Computed values

Q: What does AM05 give for MgCu2Ge (space group #225) (at the lattice parameters of LiCu2Ge)?
A: The density of states within about 0.2 eV of the Fermi level is 0.197 states/eV per atom and the mean Fermi velocity is 7.111 10⁵ m/s.

Q: What does SCAN give for LaSi2 (lanthanum disilicide) (space group #139)?
A: The density of states within about 0.2 eV of the Fermi level is 0.374 states/eV per atom and the mean Fermi velocity is 7.742 10⁵ m/s.